[r²SCAN] stack of monoclinic ZrO2(010) between TiN(001) electrodes, interface ID: 1 (remark: one small model of the interface): metal gate/oxide interface bond density for N-Zr bonds = 6.5 per nm², mean electrode-to-oxide N-Zr bond length = 2.34 Å, metal gate/oxide interface bond density for Ti-O bonds = 11.1 per nm², mean electrode-to-oxide Ti-O bond length = 2.15 Å